We ran r²SCAN+rVV10 on Au₂Sn₃ (space group P6₃/mmc, hexagonal) and found that its bulk modulus is 84 GPa.
We ran r²SCAN+rVV10 on Ge₃Se₂Te (space group Cm, monoclinic) and found that its bulk modulus is 38 GPa.